Bi3PS3 [P21/m, monoclinic]; PBEsol; G_Hill 27.78 GPa; E_VRH 69.12 GPa; ν (Hill average) 0.244; polycrystalline longitudinal sound velocity 3.438 km s⁻¹; polycrystalline transverse sound velocity 2.000 km s⁻¹; Debye temperature derived from elastic moduli 223.7 K
Mg3La2YZn6In3 [F222]; MACE-MPA-0 (machine-learned potential); G_Hill 32.71 GPa; E_VRH 82.96 GPa; maximum phonon frequency at Γ (simulation cell) 244.8 cm^-1; formation energy referenced to the F222 phases of MgLaZn2In and MgYZn2In 0.955 meV atom⁻¹; ν (Hill average) 0.268; polycrystalline longitudinal sound velocity 4.214 km s⁻¹
ordered InTe0.25Se0.5S0.25 [Pm, monoclinic]; rev-vdW-DF2; G_Hill 12.74 GPa; E_VRH 32.39 GPa; ν (Hill average) 0.271
Hf3S2Se2Te2 [C2, monoclinic]; PET-MAD-S 1.6+D3(BJ) (machine-learned potential); G_Hill 22.46 GPa; E_VRH 54.03 GPa; ν (Hill average) 0.203
RaPbTeO6 [P312]; PET-MAD-S 1.6 (machine-learned potential); G_Hill 37.12 GPa; E_VRH 95.77 GPa; c11 161.2 GPa; c12 82.09 GPa; c13 44.57 GPa; c33 80.44 GPa
Tl3AsSeS2 [Cm, monoclinic]; PET-OMAD-S (machine-learned potential); G_Hill 9.65 GPa; E_VRH 25.65 GPa; maximum phonon frequency at Γ (simulation cell) 342.2 cm^-1; ν (Hill average) 0.329; polycrystalline longitudinal sound velocity 2.253 km s⁻¹; polycrystalline transverse sound velocity 1.138 km s⁻¹
Cs2MgFeH6 (cesium magnesium iron hydride) [P-3m1, trigonal]; r2SCAN; G_Hill 13.30 GPa; E_VRH 33.39 GPa; c11 36.55 GPa; c12 16.16 GPa; c13 0.21 GPa; c33 111.1 GPa
Cu3Ag3Sn2Sb2 (copper silver tin antimonide) [Pm, monoclinic]; r2SCAN; G_Hill 18.66 GPa; E_VRH 51.92 GPa; maximum phonon frequency at Γ (simulation cell) 180.3 cm^-1; ν (Hill average) 0.391; polycrystalline longitudinal sound velocity 3.510 km s⁻¹; polycrystalline transverse sound velocity 1.486 km s⁻¹
Ta6W5Mo intermetallic [Immm, orthorhombic]; EAM (force field); G_Hill 100.6 GPa; E_VRH 264.6 GPa; ν (Hill average) 0.315; polycrystalline longitudinal sound velocity 4.634 km s⁻¹; polycrystalline transverse sound velocity 2.409 km s⁻¹; Debye temperature derived from elastic moduli 313.6 K
Al2VO5 (aluminum vanadium oxide) [Cmcm, orthorhombic]; MACE-MPA-0 (machine-learned potential); G_Hill 83.75 GPa; E_VRH 218.5 GPa; ν (Hill average) 0.304; polycrystalline longitudinal sound velocity 8.986 km s⁻¹; polycrystalline transverse sound velocity 4.765 km s⁻¹; Debye temperature derived from elastic moduli 726.3 K
ordered Hg0.25Mg0.625Cd0.125Te [Pm, monoclinic]; PET-OMat-S (machine-learned potential); G_Hill 11.59 GPa; E_VRH 31.27 GPa; maximum phonon frequency at Γ (simulation cell) 264.2 cm^-1; formation energy referenced to the R3m phases of HgCd3Te4 and HgMg3Te4 0.275 meV atom⁻¹; ν (Hill average) 0.349; polycrystalline longitudinal sound velocity 3.206 km s⁻¹
MgPb3S3Se [Cm]; MACE-MPA-0 (machine-learned potential); G_Hill 23.35 GPa; E_VRH 59.57 GPa; ν (Hill average) 0.276; polycrystalline longitudinal sound velocity 3.377 km s⁻¹; polycrystalline transverse sound velocity 1.879 km s⁻¹; Debye temperature derived from elastic moduli 210.9 K
Hg2GePbP4 [I-4, tetragonal]; r2SCAN; G_Hill 32.07 GPa; E_VRH 82.57 GPa; c11 92.85 GPa; c12 50.05 GPa; c13 51.50 GPa; c33 90.15 GPa
ordered Cd0.5Hg0.5VO3 [P1, triclinic]; rev-vdW-DF2; G_Hill 14.53 GPa; E_VRH 39.75 GPa; maximum phonon frequency at Γ (simulation cell) 967.7 cm^-1; ν (Hill average) 0.368; polycrystalline longitudinal sound velocity 3.539 km s⁻¹; polycrystalline transverse sound velocity 1.618 km s⁻¹
Nb4Cr4Sn intermetallic [Imm2, orthorhombic]; PET-OMat-S (machine-learned potential); G_Hill 56.66 GPa; E_VRH 153.2 GPa; maximum phonon frequency at Γ (simulation cell) 295.7 cm^-1; formation energy referenced to the I4/mmm phases of Nb8Sn and Cr8Sn 56.33 meV atom⁻¹; ν (Hill average) 0.352; polycrystalline longitudinal sound velocity 5.508 km s⁻¹
ordered AgAl0.5Ga0.5S0.5Te1.5 [P1, triclinic]; HSE06; G_Hill 18.60 GPa; E_VRH 49.37 GPa; formation energy referenced to the C2 phases of Ag2Ga2STe3 and Ag2Al2STe3 0.547 meV atom⁻¹; ν (Hill average) 0.327; polycrystalline longitudinal sound velocity 3.678 km s⁻¹; polycrystalline transverse sound velocity 1.865 km s⁻¹
Mn3CoSe4 (manganese cobalt selenide) [P-43m, cubic]; MACE-MPA-0 (machine-learned potential) (remark: not the ground state); G_Hill 6.64 GPa; E_VRH 17.08 GPa; c11 20.02 GPa; c12 10.03 GPa; c44 8.03 GPa; maximum phonon frequency at Γ (simulation cell) 194.7 cm^-1
Y5Ru4Ga intermetallic [P4/mmm, tetragonal]; PBEsol; G_Hill 48.03 GPa; E_VRH 125.7 GPa; c11 197.7 GPa; c12 69.44 GPa; c13 72.71 GPa; c33 160.1 GPa
Mg4Pd2GaAl [P-6m2]; PET-OMAD-S (machine-learned potential); G_Hill 39.86 GPa; E_VRH 102.1 GPa; c11 148.4 GPa; c12 72.99 GPa; c13 38.13 GPa; c33 118.1 GPa
Cu4CoSn2S7 (copper cobalt tin sulfide) [C2, monoclinic]; r2SCAN (remark: not the ground state); G_Hill 31.43 GPa; E_VRH 83.01 GPa; maximum spin magnetic moment on a single atom 2.291 μB; ν (Hill average) 0.320; polycrystalline longitudinal sound velocity 5.039 km s⁻¹; polycrystalline transverse sound velocity 2.590 km s⁻¹
chalcopyrite CdSnP2 [I-42d, tetragonal]; PBEsol; G_Hill 30.16 GPa; E_VRH 78.38 GPa; c11 91.23 GPa; c12 51.88 GPa; c13 52.43 GPa; c33 89.55 GPa
Hf2ZrNi intermetallic [Pnma, orthorhombic]; PET-OMat-S (machine-learned potential); G_Hill 32.03 GPa; E_VRH 87.30 GPa; ν (Hill average) 0.363; polycrystalline longitudinal sound velocity 3.729 km s⁻¹; polycrystalline transverse sound velocity 1.731 km s⁻¹; Debye temperature derived from elastic moduli 215.0 K
AsNF2 [Cmc21]; rVV10; G_Hill 6.13 GPa; E_VRH 16.41 GPa; ν (Hill average) 0.339
Sr3Ca3Sn2Si (strontium calcium tin silicide) [P-62c, hexagonal]; PET-MAD-S 1.6 (machine-learned potential); G_Hill 20.70 GPa; E_VRH 51.10 GPa; maximum phonon frequency at Γ (simulation cell) 222.5 cm^-1; formation energy referenced to the P-62m phases of SrCaSn and SrCaSi 7.061 meV atom⁻¹; ν (Hill average) 0.234; polycrystalline longitudinal sound velocity 4.085 km s⁻¹